Pb2GeO6 (P42/mnm); r2SCAN; average volume per atom 12.3 Å³ per atom
Sr3MgCdAs2Se2 (P2/m), neutral missing Se atom (VSe), under selenium-rich conditions; r2SCAN+rVV10; defect formation energy 5.20 eV
Sr2MgSbO5F (Pc); r2SCAN; net magnetic moment μ 0.00 μB per atom
PtOsP8F24 (R3m), (0001) slab; r2SCAN+rVV10; surface energy γ 0.13 J/m²
Bi2Zr6O15 (P-1); r2SCAN; mean surface energy of the equilibrium morphology 0.45 J/m²; proportion of the equilibrium particle surface occupied by the dominant facet type 71 %; flatness of the Wulff construction 4.73; elongation of the equilibrium crystal habit 1.11; Wulff crystal sphericity 0.60; energy of formation for a particle 5 nanometres in size -3.111 eV atom⁻¹
GdIn11Ge6Te35Se (P1); HSE06; calculated Eg (direct) 1.38 eV
MgZrO3 (R-3); r2SCAN; formation enthalpy -3.36 eV atom⁻¹
Ti3Ga2B4 (P-6m2); r2SCAN; calculated energy gap 0.00 eV
Sc7RhO12 (C2/c), (11-1) surface; r2SCAN; surface energy γ 1.22 J/m²
In3BiTe (P21/m); r2SCAN+rVV10; G 16 GPa; Young's modulus of elasticity 38 GPa
Ba2La2ThSb3S2 (I4/mmm); r2SCAN+rVV10; formation enthalpy -1.79 eV atom⁻¹
BaMg4Te4S (P213); r2SCAN+rVV10; net magnetic moment μ 0.00 μB per atom
Ba2MgO2F2 (I4/mmm), (0 0 1) slab; HSE06, with the vacuum from r2SCAN; HSE06 ionization potential of the most stable surface 3.84 eV; HSE06 electron affinity -1.04 eV
La8Cr3TiRu4O24 (P-1); r2SCAN; average volume per atom 12.2 Å³ per atom
Sr23O22(O2)2 (P4/mmm); r2SCAN; compression modulus 88 GPa
Al8P2S9 (C2); HSE06; formation enthalpy -1.07 eV atom⁻¹
CuGe6Te7 (R-3); r2SCAN+rVV10; D_calc 5.81 g/cm³
Os2HfSn (Fm-3m); r2SCAN+rVV10; average volume per atom 16.6 Å³ per atom
PdPtIn2 (Fm-3m); r2SCAN; formation enthalpy -0.55 eV atom⁻¹
layered perovskite NaLaTiO4; HSE06; calculated Eg (direct) 4.37 eV; calculated Eg (with SOC) 4.24 eV
BaLaHOF2 (R-3m), K-for-Ba substitution (KBa); the study of a defect (r2SCAN+rVV10, against HSE06's band edges); dopant formation energy at mid-gap 1.22 eV
palladium dioxide (PdO2) (P-3m1); HSE06; calculated energy gap 2.46 eV
TlSn2F5 (P3); r2SCAN; compression modulus 15 GPa
Cs2NdYTe4 (P2/m); r2SCAN; average volume per atom 41.0 Å³ per atom